* Ga4AgSc [Immm]: DFT-r2SCAN field gradient Vzz (Ga) 8.57 ×10²¹ V/m², field gradient's asymmetry (Ga) 0.26, quadrupole coupling size (Ga) 35.4 MHz, highest NQR line (Ga) 17.9 MHz
* K4Y3ScTe8 [R-3m]: r2SCAN+rVV10 mean Bader charge (K) 0.79 e, mean Bader charge (Y) 1.88 e, mean Bader charge (Sc) 1.74 e, mean Bader charge (Te) -1.32 e
* BiSc6Sb3As2 [C2/m]: DFT-r2SCAN formation energy -1.2 eV/atom
* Li10N3Br [P-6m2]: DFT-r2SCAN electron mass (in the ab plane) 0.40 m_e, electron mass (along c) 0.36 m_e